{"formula": "InCl", "case": "sheet", "xc": "WC", "electron effective mass m* [m0]": 0.34}
{"formula": "TaGaCl8", "sg": "P2, no. 3", "case": "constrained to the InTaCl8 lattice", "xc": "PBE+D3(BJ)", "computed VBM–CBM gap [eV]": 2.70}
{"formula": "Pb4BeSSe4", "sg": "I4mm, no. 107", "xc": "DFT-PBE", "formation energy [eV atom⁻¹]": -0.41}
{"formula": "TaIrO4", "sg": "P21/c", "xc": "MACE-MPA-0 (machine-learned potential)", "average volume per atom [Å^3/atom]": 10.6}